Calculated properties

crystal & symmetry & case & method & remark & result \\
\hline
ZrAl & Cmcm, #63 & C–vacancy defect pair (C_{i}–V_{Al}), in a hole beside the vacant site & LAK + defect scattering theory & not checked against measurements & Tr(Δρ_0)/(3c) (c → 0) 35.1 μΩ cm per at.% \\
Al5W & P6_322, #182 & O–vacancy defect pair (O_{i}–V_{Al}), Al vacancy at the 6g site & r2SCAN + defect scattering theory & not checked against measurements; only the initial slope, as a whole at.% may add far less & Tr(Δρ_0)/(3c) (c → 0) 19.8 μΩ cm per at.%; Δρ_0,a/c in the dilute limit 20.0 μΩ cm per at.%; specific residual resistivity along the c axis (dilute limit) 19.5 μΩ cm per at.% \\
Al3Y & P6_3/mmc, #194 & N–vacancy defect pair (N_{i}–V_{Al}), in a hole beside the vacant site & LAK + defect scattering theory & not checked against measurements & Tr(Δρ_0)/(3c) (c → 0) 59.8 μΩ cm per at.% \\
niobium disilicide & P6_222, #180 & C–vacancy defect pair (C_{i}–V_{Si}) & LAK + defect scattering theory & not checked against measurements & Tr(Δρ_0)/(3c) (c → 0) 44.5 μΩ cm per at.% \\
palladium monosilicide & Pnma, #62 & substitutional Cl (Cl_Pd) in the off-centre configuration & RPBE + defect scattering theory & not checked against measurements; only metastable, as the same atoms are lower as a pair & Tr(Δρ_0)/(3c) (c → 0) 38.0 μΩ cm per at.% \\
copper dialuminide & I4/mcm, #140 & N–vacancy defect pair (N_{i}–V_{Cu}) & PBEsol + defect scattering theory & not checked against measurements & Tr(Δρ_0)/(3c) (c → 0) 12.1 μΩ cm per at.% \\
Al6Re & Cmcm & interstitial O next to a vacancy of Re & RPBE + defect scattering theory & not checked against measurements; only the initial slope, as a whole at.% may add far less; probably only metastable against splitting into two defects & Tr(Δρ_0)/(3c) (c → 0) 142 μΩ cm per at.% \\
dizirconium silicide & I4/mcm, #140 & O–vacancy defect pair (O_{i}–V_{Zr}) & PBEsol + defect scattering theory & not checked against measurements & Tr(Δρ_0)/(3c) (c → 0) 68.1 μΩ cm per at.% \\
Ru2Si & Pnma, #62 & substitutional O (O_Ru) in the off-centre configuration, Ru (4c), 1NN: Si, 2.44 Å & LAK + defect scattering theory & not checked against measurements & Tr(Δρ_0)/(3c) (c → 0) 58.6 μΩ cm per at.% \\
pentatitanium trisilicide & P6_3/mcm, #193 & O–vacancy defect pair (O_{i}–V_{Ti}), Ti vacancy at the 6g site & PBEsol + defect scattering theory & not checked against measurements; only the initial slope, as a whole at.% may add far less & Tr(Δρ_0)/(3c) (c → 0) 75.0 μΩ cm per at.% \\
lanthanum disilicide & I4_1/amd, #141 & C–vacancy defect pair (C_{i}–V_{La}) & PBEsol + defect scattering theory & not checked against measurements & Tr(Δρ_0)/(3c) (c → 0) 29.3 μΩ cm per at.% \\
CoSi2 & Fm-3m & Pt on Co's site near Co on Si's site & r2SCAN + defect scattering theory & not checked against measurements & residual resistivity per atomic percent in the dilute limit 22.2 μΩ cm per at.% \\
Al5Mo & R-3c, #167 & N–vacancy defect pair (N_{i}–V_{Al}), vacancy on the 12c Al site, in a hole beside the vacant site & RPBE + defect scattering theory & not checked against measurements; probably only metastable against splitting into two defects & Tr(Δρ_0)/(3c) (c → 0) 29.9 μΩ cm per at.% \\
scandium trialuminide & Pm-3m, #221 & C–vacancy defect pair (C_{i}–V_{Sc}) & LAK + defect scattering theory & not checked against measurements; probably only metastable against splitting into two defects & residual resistivity per atomic percent in the dilute limit 21.3 μΩ cm per at.% \\
Al3V & I4/mmm & interstitial O next to a vacancy of Al, vacancy on the 2b Al site, D022 structure & r2SCAN + defect scattering theory & not checked against measurements; only the initial slope, as a whole at.% may add far less; it's magnetic in only some functionals & Tr(Δρ_0)/(3c) (c → 0) 371 μΩ cm per at.%; Δρ_0,a/c in the dilute limit 420 μΩ cm per at.%; specific residual resistivity along the c axis (dilute limit) 271 μΩ cm per at.% \\
nickel monoaluminide & Pm-3m, #221 & N at a vacancy of Ni near Ni on Al's site & RPBE + defect scattering theory & not checked against measurements & residual resistivity per atomic percent in the dilute limit 17.2 μΩ cm per at.% \\